SnMg₄GeO₄Se₄ in Cm, no. 8 by SevenNet-l3i5 (machine-learned potential) (remark: doubtful: the cell and its end members may not have kept one structure) -> ΔH_mix relative to Mg₂GeO₂Se₂ (Cm) and Mg₂SnO₂Se₂ (Cm) -15.87 meV atom⁻¹